{"compound": "(Sc, F)-codoped TiO2 in the α-PbO2 structure (1 Sc_Ti + 1 F_O in 16 f.u.)", "system": "lowest arrangement found, stress-free, space group P1", "method": "r2SCAN+rVV10", "remark": "not checked against measurements; the α-PbO2-type cell's phonons weren't tested", "smallest unit cell dimension [angstrom]": 4.552, "middle lattice parameter [angstrom]": 4.911, "longest cell parameter [angstrom]": 5.512, "V per formula unit [Å³]": 30.80, "maximum ionic displacement relative to the ideal sites [angstrom]": 0.19}
{"compound": "amorphous phase of InGaZnO4 (270 K/ps quench)", "system": "O atom (bonded to 1 In and 2 Ga; 3.16 Å from the defect) at interstitial H (charge -1; as a hydroxyl; nearest metals Zn at 2.4 Å, Zn at 2.4 Å, In at 2.5 Å, Ga at 2.6 Å and In at 2.6 Å)", "method": "HSE06 on r2SCAN geometries", "remark": "such values missed their lab check; a learned potential made the glass; metals trap two of the electrons, and in HSE06 such forms are almost never as stable as charge +1", "¹⁷O NMR quadrupolar coupling parameter C_Q [MHz]": 3.57}
{"compound": "CaF2", "space_group": "Fm-3m", "system": "B_{i}", "method": "DD-RSH-CAM", "remark": "a lower state may be missing; the host's gap may be too wide; this method missed its lab check", "(−/3−) defect level above the top of the valence band [eV]": 11.74, "(−/3−) defect level below the bottom of the conduction band [eV]": 1.60}
{"compound": "the sublimation Cu2(C12H30N5Si2)2(s) → Cu2(C12H30N5Si2)2(g) (C12H30N5Si2 has SMILES CN(C)C(=N[Si](C)(C)C)N=C([N-][Si](C)(C)C)N(C)C)", "system": "molecular crystal, space group C2/c, 2 formula units per primitive cell", "method": "r2SCAN-D4//rev-vdW-DF2", "remark": "the same calculation in rev-vdW-DF2 missed its lab check on differences between like compounds", "sublimation energy at 0 K without ZPE [kJ/mol]": 161.2, "heat of sublimation at 298 K (approximated as static energy − 2RT) [kJ/mol]": 156.3, "static sublimation energy (D4 dispersion term only) [kJ/mol]": 117.3}